According to HSE06, H at an interstitial site in amorphous In-W-Zn oxide (In:W:Zn = 3:1:2 at. ratio) (remark: a learned potential made the glass; not checked against measurements; in r2SCAN it would probably ionise first at some sites) has a site-to-site variation (standard deviation) of the lowest single-step migration energy, H moving among metals at charge -1 of 0.34 eV.
At the r2SCAN level, H at an interstitial site in amorphous Ga-Sn-Zn oxide (Ga:Sn:Zn = 1:2:4 at. ratio) (remark: a learned potential made the glass; not checked against measurements) shows a site-to-site standard deviation of the minimum single-hop proton migration barrier to another O, q = +1 of 0.29 eV and a site-to-site variation (standard deviation) of the lowest single-step migration energy, H moving among metals at charge -1 of 0.37 eV.
At the HSE06 level, an O vacancy with two H inside, in amorphous GaZnO (cation ratio Ga:Zn = 5:1) (remark: a learned potential made the glass; not checked against measurements) shows a H₂ formation barrier standard deviation over sites (lowest single hop from two metal-bound H, defect charge 0) of 0.22 eV.
According to HISS, V_O in a-In-Mg-O (In:Mg = 5:1) (remark: a learned potential made the glass; not checked against measurements) has a σ of the lowest one-hop vacancy barrier over sites, charge +2 of 0.37 eV.
According to DD-PBE0, H at an interstitial site in amorphous In-Al-Zn oxide (In:Al:Zn = 3:1:2 at. ratio) (remark: a learned potential made the glass; not checked against measurements) has a site-to-site standard deviation of the minimum single-hop proton migration barrier to another O, q = +1 of 0.31 eV.
According to HISS, H_O in a-InSnO (In:Sn = 5:1) (remark: a learned potential made the glass; not checked against measurements; in r2SCAN it would probably ionise first at most sites) has a site-to-site variation (standard deviation) of the lowest single-step migration energy, H moving among metals at charge +1 of 0.68 eV.
At the r2SCAN level, O at an interstitial site in amorphous In-Ga-Zn oxide (In:Ga:Zn = 1:3:2 at. ratio) (remark: a learned potential made the glass; not checked against measurements; it may sooner change its charge at most sites; a lower hop is often missed) shows a standard deviation over sites of the lowest single-hop barrier (charge 0, the O-O bond passes to another pair of O) of 0.23 eV.
At the DD-PBE0 level, substitutional Cl at the O site in amorphous InGaZnO₄ (remark: a learned potential made the glass; not checked against measurements; a lower hop is often missed; one hop doesn't show how mobile it is) shows a σ over sites of the minimum single-hop migration barrier, Cl at q = +1 of 0.87 eV.